Simulation summary

## OP₃S₄Sc₈ [R-3m, no. 166], I-for-S substitution (IS) (site 1 of 2), 1 in 8
DFT-PBEsol results
density of states within about 0.4 eV of the Fermi level: 0.418 states/eV per atom

## CaLa₃Te₄ [P6₃/mmc, no. 194], Se-for-Te substitution (SeTe) (next to 3 Ca and 3 La), 12.5% Se
hybrid DFT (HSE06) results
density of states within about 0.4 eV of the Fermi level: 0.442 states/eV per atom

## Al₃In₂RhY₃ [P-62m, no. 189], (10-10)-oriented surface, 18.5 Å film
r²SCAN+SOC results
work function: 3.54 eV

## AgSc₄Zn [P4/mmm, no. 123]
DFT-PBEsol results
volume: 20.6 Å³ per atom